Co (cobalt), thin (001)-oriented layer, about 14 Å thick, with iron in place of the outermost cobalt by PBE => vacuum work function 4.72 eV
B1 lead(II) sulfide, (110) surface plane, 12.7 Å thick by CHGNet 0.3.0 (machine-learned potential) => surface formation energy 0.17 J m⁻²
NiPtSe2 (No. 160), 2D form, number of layers: 2 by PBE+D3(BJ) => mean density of states in a window of roughly ±0.2 eV centred on E_F 0.576 states/eV per atom
Ge6MoW2 (No. 21) by HSEsol => calculated E_g 0.00 eV
Cu3VSe4 (P-43m), Te substituting for Se, 1 in 16 by PBEsol => lattice parameter a 5.535 Å, avg. dopant–NN distance (4 neighbors) 2.534 Å, change in average atomic volume 1.023 %
L10 AgAu (P4/mmm) by PBE => ρ_calc 14.22 g/cc, mean NN distance 2.909 Å, Au–neighbour distance averaged over the 12 closest atoms 2.931 Å, Ag–neighbour distance averaged over the 12 closest atoms 2.931 Å
perovskite cadmium metastannate, (001) surface plane, 11.0 Å thick by PBE (remark: doubtful: it includes the strain energy of another functional's geometry) => surface formation energy 0.89 J m⁻²
GeAs, sheet by revPBE => ionization energy 5.16 eV